When the (0 0 1) face of InNZr2 (Cmcm) (film 9.2 angstroms in thickness) is calculated with DFT (PBEsol), the vacuum work function is 3.53 eV.
When B2CV5 (I4/mcm) is calculated with r2SCAN meta-GGA, the formation energy from the elements is -0.63 eV/atom.
We ran r2SCAN+D3(BJ)-ATM on a neutral Al vacancy (next to 3 Al, 8 Cu and 1 Ga) in Cu7GaAl4 (P-1) (24-atom cell) (remark: doubtful) and found that its electronic density of states near the Fermi level (within about 0.4 eV) is 0.232 states/eV per atom.
We ran HSE06 hybrid DFT on Ca2Ga3Ru (P63/mmc) (remark: doubtful: it includes the strain energy of another functional's geometry) and found that its formation energy from the elements is -0.49 eV/atom.
When Sn_Mo in CrMoN5W3 (P3m1) (sublattice concentration 1/4) is calculated with PBEsol+DMFT, the highest long-lived on-site d-electron moment in the paramagnetic (PM) phase is 1.189 μ_B and the largest instantaneous d-electron local moment is 2.295 μ_B.
We ran HSE06 hybrid DFT on the (1 0 0) face of CaGa2PdPt (P4/nmm) (film 4.1 angstroms in thickness) and found that its vacuum work function is 3.72 eV.
We ran HSE06 hybrid DFT on V_Au^× in AgAu2Ba8P (P2/m) (24-atom simulation cell, with respect to the elemental phases) (remark: doubtful: it includes the strain energy of another functional's geometry) and found that its ΔEf is 1.47 eV.
When the (0 0 1) face of trirutile O6V2W (film 12.9 angstroms in thickness) is calculated with HSE06 hybrid DFT (remark: doubtful), the theoretical energy gap is 0.85 eV.
We ran r2SCAN meta-GGA on the (10-11) face of Co3Cu2 (R-3m) (film 6.4 angstroms in thickness) and found that its electronic density of states near the Fermi level (within about 0.2 eV) is 0.637 states/eV per atom, its DOS spin polarization near EF is -54.06 % and its largest single-site spin moment (m_max) is 2.044 μ_B.
We ran HSE06 hybrid DFT on Cd_Te^× (site 3 of 3) in CdHgSTe (P3m1) (36 atoms per supercell) and found that its theoretical maximum gap around the Fermi energy is 0.389 eV, its theoretical HOMO-LUMO energy gap ΔEHL is 0.389 eV, its M_tot per cell is 0.000 μ_B and its largest single-site spin moment (m_max) is 0.000 μ_B.
We ran DFT (PBEsol) on the (11-20) surface of KIrF6 (R-3m) (11.4 Å film) and found that its largest single-site spin moment (m_max) is 1.008 μ_B.
When BiYZr (I4/mmm) is calculated with N12, the electronic density of states near the Fermi level (within about 0.4 eV) is 0.977 states/eV per atom.